At the DFT-LDA level, Cr5Ru3 (Cmmm) shows a net spin moment of 0.00 Bohr magnetons per atom.